First-principles data

Formula, Space group, Method, Surface energy of the easiest face's energetically favored termination at the upper limit of the B chemical potential [J/m²], Electron work function for the energetically most favorable surface orientation and termination in the boron-rich limit [eV]
hexagonal B4CaNb, P6/mmm, r2SCAN meta-GGA, 1.43, 4.05